Computed values

| crystal | symmetry | system | functional | result |
|---|---|---|---|---|
| Y₂PdGa(1 1 0) slab | Fm3̄m, no. 225 | film thickness 7.4 Å | HSE | theoretical E_gap 0.00 eV |
| Zr₈CN₂(0 1 0) slab | C2/m, no. 12 | film thickness 11.5 Å | r²SCAN | specific surface energy 1.95 J m⁻² |
| YU3Bi4 | Pm-3m | - | PBEsol+SOC | total magnetic moment per atom 0.84 μB/atom |
| Sr₂CeIrO₆ | P2₁/c, no. 14 | - | r²SCAN | total magnetic moment per atom 0.10 μB/atom |